Calculated properties

Within ωB97X-D3(BJ), the gas-phase protolysis Rh(CH2CHCHCH2)Cp + N2H4 → Rh(CH2CHCHCH2)(NH2NH) + CpH is found to have an entropy change of the reaction at 298 K and 1 bar of 13.9 J/(mol K) and a ΔZPE_rxn of -3.8 kJ/mol.

the reaction NiCl₂(g) + Si₂H₆(g) → Ni(SiH₃)Cl(g) + SiH₃Cl(g) was studied in ωB97X-D3(BJ), where its entropy change of the reaction at 298 K and 1 bar equals 28.4 J/(mol K) and its ΔZPE_rxn equals 0.5 kJ/mol.

Within ωB97X-D3(BJ), the gas-phase oxidative addition Rh(EtCp)(CO) + H2 → RhH2(EtCp)(CO) is found to have an entropy change of the reaction at 298 K and 1 bar of -127.8 J/(mol K) and a ΔZPE_rxn of 20.5 kJ/mol.

Within ωB97X-D3(BJ), the gas-phase ligand exchange Ti(N(CH3)2)4 + SiH2Cl2 → Ti(N(CH3)2)3Cl + SiH2ClN(CH3)2 is found to have an entropy change of the reaction at 298 K and 1 bar of 2.0 J/(mol K) and a ΔZPE_rxn of 5.8 kJ/mol.

Within ωB97X-D3(BJ), the bimolecular gas-phase exchange TiCl₄ + Si₂H₆ → TiHCl₃ + SiH₃SiH₂Cl is found to have an entropy change of the reaction at 298 K and 1 bar of 32.2 J/(mol K) and a ΔZPE_rxn of -1.7 kJ/mol.

the gas-phase proton-transfer reaction InF₃ + HCl → InClF₂ + HF was studied in ωB97X-D3(BJ), where its entropy change of the reaction at 298 K and 1 bar equals 5.1 J/(mol K) and its ΔZPE_rxn equals 5.0 kJ/mol.

the bimolecular gas-phase exchange HfCl₄ + SiH₂Cl₂ → HfHCl₃ + SiHCl₃ was studied in ωB97X-D3(BJ), where its entropy change of the reaction at 298 K and 1 bar equals 8.8 J/(mol K) and its ΔZPE_rxn equals -3.5 kJ/mol.

the gas-phase reaction Hf(CH3)2Cp2 + cyclo[NHSiH2NHSiH2] → Hf(NHSiH2NHSiH2(cyclo[CHCHCHCHCH]))(CH3)2Cp (second reactant: a molecular model of a silazane ring of two Si; surface modeled: silicon nitride) was studied in ωB97X-D3(BJ) (remark: the new group bends back onto the metal, which a surface may not allow; a structure keeps a stray imaginary mode), where its entropy change of the reaction at 298 K and 1 bar equals -162.8 J/(mol K) and its ΔZPE_rxn equals 1.0 kJ/mol.

gas-phase ligand exchange between SiH₃N(CH₃)₂ and Al(CH₃)₃ to give SiH₂(CH₃)(N(CH₃)₂) and AlH(CH₃)₂ was studied in ωB97X-D3(BJ), where its entropy change of the reaction at 298 K and 1 bar equals -2.5 J/(mol K) and its ΔZPE_rxn equals 0.3 kJ/mol.

Within ωB97X-D3(BJ), the bimolecular gas-phase exchange HfCl₄ + Al(C₂H₅)₃ → Hf(C₂H₅)Cl₃ + Al(C₂H₅)₂Cl is found to have an entropy change of the reaction at 298 K and 1 bar of 24.4 J/(mol K) and a ΔZPE_rxn of -0.2 kJ/mol.

Within ωB97X-D3(BJ), the gas-phase protolysis Ir(acac)(CO)2 + HCl → IrCl(CO)2 + Hacac (Hacac: acetylacetone (enol), acac: acetylacetonate) is found to have an entropy change of the reaction at 298 K and 1 bar of 63.6 J/(mol K) and a ΔZPE_rxn of 8.6 kJ/mol.

Within ωB97X-D3(BJ), the bimolecular gas-phase exchange BBr₃ + Si₂H₆ → BHBr₂ + SiH₃SiH₂Br is found to have an entropy change of the reaction at 298 K and 1 bar of 25.1 J/(mol K) and a ΔZPE_rxn of 4.9 kJ/mol.